First-principles data

Al4As3Bi (P3m1), neutral Al vacancy (site 3 of 4), 32-atom cell; GGA-PBEsol (remark: doubtful); total spin magnetic moment of the cell: 0.339 Bohr magnetons; largest single-site spin moment (m_max): 0.043 Bohr magnetons
YNaS₂ (R3̄m, No. 166), neutral V_Y, 28-atom cell; GGA-PBEsol (remark: doubtful: the moment doesn't fit the electron count, so bands are partly filled on this k-mesh); total spin magnetic moment of the cell: 2.567 Bohr magnetons; largest single-site spin moment (m_max): 0.202 Bohr magnetons
SiGe (R3m, No. 160), Mn_Si (next to 1 Ge and 3 Si), under +2.4% of biaxial strain in the (0001) plane ({111} on the underlying cubic axes), 25% Mn; BLYP; total spin magnetic moment of the cell: 3 Bohr magnetons; largest single-site spin moment (m_max): 3.229 Bohr magnetons
cubic SnCs₂Br₆, neutral V_Cs, 36-atom cell; GGA-PBE (remark: doubtful); total spin magnetic moment of the cell: 0.983 Bohr magnetons
Al₃PSb₂ (Cm, No. 8), Sn_Al (next to 2 P and 2 Sb), 1 in 15; r²SCAN (remark: doubtful: the moment doesn't fit the electron count, so bands are partly filled on this k-mesh); total spin magnetic moment of the cell: 0.750 Bohr magnetons; largest single-site spin moment (m_max): 0.089 Bohr magnetons
AlGaN₂ (P3m1, No. 156), neutral V_Al, 36-atom cell; GGA-PBEsol (remark: doubtful); total spin magnetic moment of the cell: 3 Bohr magnetons; largest single-site spin moment (m_max): 0.472 Bohr magnetons
β-Si3N4 (P63/m), neutral N vacancy (site 1 of 2), 28-atom cell; GGA-PBE (remark: doubtful); total spin magnetic moment of the cell: 1 Bohr magnetons
SnZrS₂Se₂ (P3m1, No. 156), Ga_Sn, 1 in 4; HSE (remark: doubtful); total spin magnetic moment of the cell: 0.000 Bohr magnetons; largest single-site spin moment (m_max): 0.001 Bohr magnetons
calcite-type AlBO₃ (R3̄c, No. 167), Zn_Al, 1 in 8; GGA-PBEsol (remark: doubtful: the moment doesn't fit the electron count, so bands are partly filled on this k-mesh); total spin magnetic moment of the cell: 0.875 Bohr magnetons; largest single-site spin moment (m_max): 0.077 Bohr magnetons
Li4MoCrO8 (Amm2), neutral Li vacancy (site 2 of 3), 28-atom cell; PBE+U; total spin magnetic moment of the cell: 0.965 Bohr magnetons; largest single-site spin moment (m_max): 0.183 Bohr magnetons
WMoO6 (Pc), Nb substituting for W, 1 in 4; revPBE (remark: doubtful: the moment doesn't fit the electron count, so bands are partly filled on this k-mesh); total spin magnetic moment of the cell: 0.552 Bohr magnetons; largest single-site spin moment (m_max): 0.056 Bohr magnetons
Ge₃Si₃N₈ (Imm2, No. 44), B_Si (4-fold site), 1 in 6; PBE+D3(BJ) (remark: doubtful); total spin magnetic moment of the cell: 0.007 Bohr magnetons; largest single-site spin moment (m_max): 0.001 Bohr magnetons